Computed values

An ordered monolayer of the thiol C12H26S (R-SH → RS* + H*, R = dodecyl, H* on a surface anion) on clean AlN(10-10) (molecules packed at 2.59 per nm², 2 to a cell) was studied in rev-vdW-DF2 (remark: this kind of calculation missed its lab check; such changes were mostly too negative), where its WF shift vs. uncoated substrate (flat-band vacuum-level step) equals -0.69 eV.
Within r2SCAN, magnesium oxide (space group Fm-3m) (under (111)[11-2] shear, all other stress components relaxed) (remark: this method missed its lab check; in r2SCAN an instability sets in before the peak) is found to have a theoretical strength in shear τth (first local maximum of the Cauchy stress) of 30.1 GPa and a theoretical strength as a fraction of the shear modulus (τth/μ) of 0.243.
Within HSE06, the F interstitial (F(i)) in hexagonal boron nitride (remark: a lower state may be missing; this method missed its lab check on levels) is found to have a zero-phonon line energy E_ZPL for capture of an electron by the defect with charge 0 of 4.65 eV, a structural relaxation energy after a defect of charge 0 captures an electron of 0.89 eV, a mean phonon energy of the q → q − 1 electron-capture transition with q = 0 of 117 meV, a classical ΔEb for nonradiative electron capture at charge 0 of 3.99 eV, a PL peak position for radiative electron capture by the 0 charge state of 3.76 eV and a luminescence band width at 300 K for capture of an electron by the defect with charge 0 of 0.77 eV.
A vacancy–Al defect pair (V(O)–Al(Si)) in quartz (silica) (space group P3_221) (charge 0, spin 1/2, about C1 symmetry, nucleus: O with 2 Si at 1.61 to 1.63 Å, 1.61 Å from the atom with the most spin) was studied in HSE06 (remark: this charge is never the stable one), where its smallest-magnitude principal value of the ¹⁷O hyperfine tensor equals -59.2 MHz, its principal component of A(¹⁷O) with the second-largest magnitude equals -59.9 MHz, its oxygen-17 hyperfine interaction tensor eigenvalue farthest from zero equals -77.4 MHz and its core-polarization contribution to the ¹⁷O isotropic hyperfine coupling constant equals 3.32 MHz.
Within HSE06 on r2SCAN geometries, an O atom (bonded to 1 In and 3 Zn; 3.56 Å from the defect) at an O vacancy holding one H (charge +1; as H on metal; the missing O was bonded to 4 Zn; nearest metals Zn at 1.9 Å, Zn at 2.0 Å, Zn at 2.0 Å, Zn at 2.8 Å and Zn at 3.1 Å) in a-In-Zn-O (cation ratio In:Zn = 1:5) (remark: such values missed their lab check; a learned potential made the glass; the sign means little, as η is near 1) is found to have an electric quadrupole coupling constant C_Q of the O-17 nucleus of 2.39 MHz.
Within ωB97M-V//ωB97X-D3(BJ), gaseous PdI (name: palladium monoiodide) (remark: not checked against measurements; includes a large, rough spin-orbit shift; probably a little low, as the bonds to iodine come out too short) is found to have an EA_v of 2.17 eV and a vertical detachment energy of the anion of 2.19 eV.
Within LC-ωPBE-D3(BJ)/SMD//B3LYP-D4, HF-assisted Ge–F bond hydrolysis in aqueous [GeF4-F]⁻ (microsolvated by 3 extra waters, 1 mol/L etchant, associative route) (remark: this method missed its lab check; the change with temperature is unreliable) is found to have a log10 of the Eyring rate constant per bond (s⁻¹) at 80 °C and 1 M etchant of 3.5.
the gas-phase dissociation AlCl(NHtBu)⁺ (rearranged) → AlCl⁺ + NHtBu was studied in ωB97M-V//ωB97X-D3(BJ) (remark: not checked against measurements), where its reaction energy for dissociation at 0 K equals 4.91 eV.
Within r2SCAN, a H–Sr defect pair (H(i)–Sr(Zr)) in monoclinic zirconia (space group P2_1/c) (charge -1, C1 symmetry, atom: the defect's H, with 1 O and 2 Zr as neighbours) (remark: the structure may be metastable in r2SCAN) is found to have a largest wavenumber from the one-atom partial Hessian (rest of the lattice frozen) of 3344 1/cm, an Einstein wavenumber along the intermediate principal axis (all other atoms fixed) of 1085 1/cm and an Einstein-oscillator wavenumber ν̃_E for one atom vibrating along its axis of smallest force constant in an otherwise rigid lattice of 538 1/cm.
the gas-phase dissociation GaMe(NHtBu) → Ga(NHtBu) + CH3 was studied in ωB97M-V//ωB97X-D3(BJ) (remark: not checked against measurements), where its D_0 equals 1.08 eV.
(Zn, Zr)-codoped w-GaN with Zn on 16.7% and Zr on 16.7% of cation sites ((0001) film, 0% biaxial strain, one Ga32Zn8Zr8N48 SQS) was studied in LDA (remark: not checked against measurements), where its a-axis lattice parameter equals 3.238 Å and its unit-cell parameter c equals 5.167 Å.
the rupture of the Si–N linkage upon OH⁻ attack on Si(NH2)3–NH2 (a molecular model of silicon nitride) in aqueous media (microsolvated by 3 extra waters, 1 mol/L etchant, associative route) was studied in ωB97M-V/SMD//B3LYP-D4 (remark: this method missed its lab check), where its ΔG of the reactant complex vs. separated reactants (25 °C) equals 31.0 kJ/mol, its G_rel of the 1st TS (forming Si–O bond, 25 °C, zero at separated reactants) equals 70.4 kJ/mol, its Gibbs free energy of the first intermediate (adduct) relative to the separated reactants at 25 °C equals 46.7 kJ/mol, its Gibbs energy ΔG of transition state 2 (transfer of hydrogen) relative to the infinitely separated reactants at 25 °C equals 47.4 kJ/mol, its ΔG of the second intermediate vs. separated reactants (adduct, 25 °C) equals 29.7 kJ/mol and its G_rel of the product complex (25 °C, reference: infinitely separated reactants) equals -34.7 kJ/mol.
surface-bound CO on the Si-terminated (112) plane of tetragonal-phase WSi2 (1.24 nm² of surface per periodic cell) was studied in optB88-vdW//rev-vdW-DF2 (remark: not checked against measurements; at best metastable in rev-vdW-DF2; lies above a mixture of thinner and denser layers in rev-vdW-DF2), where its average adsorption energy per adsorbate at a coverage of 3.2 nm⁻² (negative if bound) equals -0.72 eV.
2L-PtSe2 (antiparallel, AbC AcB → AbC BaC sliding) (under a normal load of 8 GPa, stacking sequence read from the bottom, uppercase = anion) was studied in rev-vdW-DF2 (remark: the same calculation in r2SCAN+rVV10 missed its lab check; sensitive to the choice of valence shells), where its shear domain wall width (Frenkel-Kontorova model) equals 1.50 nm.
Within r2SCAN+rVV10, one Ar atom in amorphous phase of Ta2O5 (at the TS, bottleneck of one cell, ring = 5 Ta + 5 O, d(bottleneck center–nearest atom) = 1.35 Å in the unperturbed host, guest–host d_min = 2.48 Å for Ar···O) (remark: a learned potential made the glass; bonds of the glass change) is found to have an atoms-in-molecules (AIM) charge on argon of 0.01 e, a Δr_max of the host atoms of 1.28 Å and an E_strain (glass) of 1.91 eV.
Within LAK, Ge5La2Ru3 (space group Ibam) (r²SCAN geometry, c < a < b setting) is found to have a product of bulk resistivity and electron mean free path for current along a, with constant mean free path of 78.6 ×10⁻¹⁶ Ω m², a resistivity–mean free path product for transport along b, constant-λ approximation of 155 ×10⁻¹⁶ Ω m², a ρ₀λ product along c (constant mean free path approximation) of 53.7 ×10⁻¹⁶ Ω m² and a ρ×λ figure of merit (constant mean free path, from the isotropic average of the conductivity tensor) of 79.3 ×10⁻¹⁶ Ω m².
HfO2:(Al,Nb) in the polar Pca2₁ phase, on 6.25% and 6.25% of cation sites respectively ((001) film, -2% biaxial strain, one Hf28Al2Nb2O64 SQS) was studied in LDA (remark: not checked against measurements), where its a-axis lattice parameter equals 5.075 Å, its unit-cell edge b equals 4.842 Å and its unit-cell parameter c equals 5.045 Å.
Within rev-vdW-DF2, the reaction Ni(iPr-amd)2* → Ni(CH3CH(CH3)NC(CH2)NCH(CH3)CH3)(iPr-amd)* + H* on Si-terminated NiSi2(111) (iPr-amd: N,N'-diisopropylacetamidinate) (remark: this method missed its lab check) is found to have a reaction barrier measured from the adsorbed reactant of 1.93 eV and a transition-state energy relative to the gas-phase reactant of -1.21 eV.
Within r2SCAN ΔSCF, the metal atom (of those within 4 Å) whose 1s level changes most at an O vacancy (charge +2) in amorphous phase of In-Ga-Zn-O with 5:1:3 cation stoichiometry (remark: not checked against measurements; a learned potential made the glass; without the cell's charged background, about 0.2 eV higher per unit of positive charge; most sites include a lasting rearrangement of the glass) is found to have a Zn 2p core-level shift (CLS) averaged over 6 Zn sites and referenced to the mean Zn binding energy in the defect-free film of 0.68 eV, a ΔEB(Zn 2p) relative to the Zn average in the defect-free film (minimum of 6 Zn sites) of -0.12 eV and a ΔBE(Zn 2p) relative to the Zn mean in the defect-free film (max of 6 Zn sites) of 1.23 eV.
Within harmonic transition-state theory on rev-vdW-DF2, the reaction P2* → 2 P* on Al-terminated θ-CuAl2(001) (remark: this method missed its lab check on barriers) is found to have a log10 of the reverse rate constant in s⁻¹ at 300 °C, per site at unit coverages of 1.0.
He in an interstitial site at the coherent twin boundary with (112) twin plane in tungsten (space group Im-3m) was studied in r2SCAN, where its QTAIM charge of He at the energetically most favorable site in the fault equals -0.18 e, its nearest-neighbor distance of He at the most stable fault site equals 1.777 Å, its Q_Bader(He), far from the fault equals -0.22 e, its distance between He and its closest neighboring atom, far from the fault equals 1.914 Å and its relaxation volume Ω_rel in the bulk-like region distant from the fault equals 5.4 Å³.
gaseous XeF4 (name: xenon tetrafluoride) was studied in ωB97M-V//ωB97X-D3(BJ) (remark: not checked against measurements; unsure, as CCSD(T) disagrees), where its adiabatic EA equals 3.38 eV.
Mo on Te's site in free-standing monolayer 2H-MoTe2 was studied in dielectric-dependent range-separated hybrid r2SCAN, where its q at EF = E_VBM + Eg/2 equals 0.00 e, its highest accessible stable charge state q equals 1 e and its q_min (stable charge states) equals -1 e.
Within HSE06 on r2SCAN geometries, InAs (F-43m) with a substitutional yttrium concentration of 1.1×10²¹ cm⁻³ (6.25% of the indium sublattice) (without spin-orbit coupling, r2SCAN+rVV10 cell size and shape kept as before doping, periodically spaced neutral dopants) (remark: this method missed its lab check) is found to have a computed doping-induced band gap change between the host-like band edges of 0.338 eV.
V_O with added N near the a-Al2O3/a-InGa3Zn2O8 interface (depth in a-Al2O3 = 5.2 Å, relative to interface 1) was studied in r2SCAN (remark: one site in one model; a lower structure may be missing; not checked against measurements), where its binding energy of N relative to a free N atom (positive if bound), charge state +2 before and after binding equals 2.30 eV, its binding energy with respect to atomic N (positive = exothermic binding) at EF = EV of amorphous InGa3Zn2O8 equals 2.97 eV, its energy required to remove the N atom to a free atom, with the Fermi level at midgap of amorphous InGa3Zn2O8 equals 2.52 eV and its energy required to remove the N atom to a free atom, with the Fermi level at the CBM of amorphous InGa3Zn2O8 equals 4.48 eV.
Ru on Al's site in alpha-Al2O3 (space group R-3c) was studied in DD-RSH-CAM, where its nearest-neighbour distance dNN of Ru (neighbour: O), charge -5 equals 1.96 Å and its Ru displacement from the ideal lattice site, charge state -5 equals 0.91 Å.
Within B2GP-PLYP-D3(BJ)//ωB97X-D3(BJ), the gas-phase dissociative ionization e⁻ + MeCp → C6H6⁺ (SMILES CC1=CC=C[C]1) + H + 2 e⁻ (parent molecule: methylcyclopentadienyl radical) (remark: not checked against measurements; a ground state's spin is unsure) is found to have a thermochemical threshold at 0 K of 12.83 eV.
Within B3LYP-D4/C-PCM, the first transition state in the aqueous cleavage of the Si-O bond of Si(OH)2F-OSi(OH)3 (a cluster model of SiO2) by acid hydrolysis with H3O⁺ (3 further explicit waters, etchant at 1 mol/L, associative path; at this point: Si-O forms) is found to have a Si-O bond distance (bond to the leaving group) of 1.622 Å, an abs(ν_imag) of 137 1/cm, an interatomic distance r(Si-O) for the developing bond of 2.218 Å and an angle between the incoming and leaving groups at the reaction center of 86 °.
The band of the Si-H stretch of SiH bonded to Ge (mixed with the Ge-H stretch of GeH bonded to three Ge; one mode per cell) at the reacting site after the step SiH3* → SiH* + H2(g) (at two bonded surface atoms (Ge-SiH3 and Ge-H)) on Ge(110) with adsorbed H covering the rest of the surface (cell covering 1.4 square nanometres) was studied in PBEsol (remark: the product may have lower forms), where its average interatomic distance in the bonds that stretch equals 1.532 Å.
Within LC-ωPBE-D3(BJ)/SMD//B3LYP-D4, the aqueous Si(OSiH3)F2-OSiH3 + OH⁻ reaction (Si–O cleavage, SiO2 cluster model) (microsolvated by 3 extra waters, 1 mol/L etchant, associative route) (remark: this method missed its lab check) is found to have a ΔG of the reactant complex vs. separated reactants (25 °C) of 38.0 kJ/mol, a relative Gibbs energy of TS1 (Si-O bond forming and H transfer, 25 °C, separated reactants taken as zero) of 43.3 kJ/mol, a free energy of the adduct intermediate relative to the isolated reactants at 25 °C of -51.4 kJ/mol, a Gibbs energy of the Si–O cleavage transition state (TS2) at 25 °C measured from the reactants at infinite separation of 16.6 kJ/mol and a G_rel of the product complex (25 °C, reference: infinitely separated reactants) of -38.1 kJ/mol.
a near-interface Si dangling bond backed by three Si, SiO2 on Si(001) (d_int = 0.8 Å (in Si, from interface #2)) was studied in HSE06 (remark: one site in one model; shallow levels aren't counted), where its most stable defect charge state with the Fermi energy at the top of the silicon valence band equals 0.00 e and its equilibrium charge state at EF = EC in Si equals -1 e.
Within r2SCAN, one excess H2O in molecular or dissociated (2 OH) form in a-InGaZnO (In/Ga/Zn = 2/1/1) (charge 0, as two hydroxyls, with O bonded to Zn at 2.07 Å, In at 2.16 Å, In at 2.55 Å, and O bonded to Zn at 1.99 Å, In at 2.10 Å) (remark: a learned potential made the glass) is found to have a highest harmonic vibrational frequency of the defect atoms (host fixed) of 3772 1/cm and a ⟨q_Bader⟩ of those O atoms of -1.25 e.